Calculated properties

Compound & Case & Theory & Remark & Result \\
\hline
gaseous CoI(CO)2⁺ & quartet, cation of: dicarbonyliodocobalt & ωB97X-D3(BJ) & a ground state's spin is unsure & ZPE 0.426 eV; lowest harmonic wavenumber ν̃_min 44 cm-1; ω_max (harmonic) 2326 cm-1 \\
gaseous TaCl4(OSiMe3) & name: tetrachloro(trimethylsiloxo)tantalum & ωB97X-D3(BJ) & - & ZPE 3.310 eV \\
gaseous Cr(CO)2⁺ & sextet, cation of: dicarbonylchromium & ωB97X-D3(BJ) & - & ZPE 0.390 eV; lowest harmonic wavenumber ν̃_min 36 cm-1; ω_max (harmonic) 2329 cm-1 \\
gaseous GeH3Et & name: ethylgermane & ωB97X-D3(BJ) & - & ZPE 2.428 eV \\
gaseous InH2Ph⁻ & doublet, anion of: dihydrido(phenyl)indium & ωB97X-D3(BJ) & - & ZPE 2.729 eV \\
gaseous La(iPrCp)2⁻ & singlet, anion of: bis(isopropylcyclopentadienyl)lanthanum & ωB97X-D3(BJ) & a ground state's spin is unsure & ZPE 9.160 eV \\
gaseous Y(MeCp)2 & name: bis(methylcyclopentadienyl)yttrium & ωB97X-D3(BJ) & - & ZPE 6.111 eV \\
gaseous Ti(MeCp)I3 & name: triiodo(methylcyclopentadienyl)titanium & ωB97X-D3(BJ) & - & ZPE 3.178 eV \\